crystal; symmetry; method; permittivity at 633 nm (ε1); permittivity at 633 nm (ε2)
tetragonal MoTa2; P4/mmm; r²SCAN; -2.8; 19
tetragonal GeNi12Si3; P4/mmm; r²SCAN; -14; 31
orthorhombic PtRhRuTi; Pmmm; r²SCAN; 9.6; 47
orthorhombic Ga11Y3; Immm; r²SCAN; -11; 31
Co3In2S2; R-3m; r²SCAN; 3.7; 17
orthorhombic S4SbSc6; Cmcm; r²SCAN; -6.8; 8.0
tetragonal CuIr3P4Y2; P-4m2; r²SCAN; 0.77; 10
cubic CuGa5O8; F-43m; r²SCAN; 3.5; 0.20
monoclinic Rh2SiSn; P21/c; r²SCAN; 7.6; 18
orthorhombic Ga4Sc2Y; Immm; r²SCAN; -3.2; 16
hP12-tungsten diboride; -; r²SCAN; -5.4; 14
tetragonal Ag3AuCa2Ga4; P-4m2; r²SCAN; -16; 12
tetragonal AlCu3; I4/mmm; r²SCAN; -11; 3.0
Ta2Mn3Co; R-3m; r²SCAN; -0.10; 32
tetragonal GeMgY; I4/mmm; r²SCAN; 6.0; 13
orthorhombic Cu5In7Mg; Imm2; r²SCAN; -28; 23
orthorhombic zirconium digermanide; Fddd; r²SCAN; 2.7; 24
orthorhombic HfPt2Zn; Pmmn; r²SCAN; 2.8; 20
tetragonal Mg4NaPd5; P4/mmm; r²SCAN; -10; 12
rhombohedral Ag2Te3; R-3m; r2SCAN+rVV10; -20; 15
tetragonal AlGa4La2Pt3; P-4m2; r²SCAN; -4.3; 15
tetragonal PdPrSb2; P4/nmm; r2SCAN+rVV10; -3.6; 10
tetragonal O3RhSr; I4/mcm; r²SCAN; 1.1; 12
rhombohedral CaPd8PtSr2; R-3m; r²SCAN; -6.4; 19